| crystal | space group | system | theory | substitution energy E_sub [eV] |
|---|---|---|---|---|
| tetragonal Au2LaGe2 | I4/mmm | nickel substituting for gold (NiAu), 1 in 10 | HSE06 | -0.19 |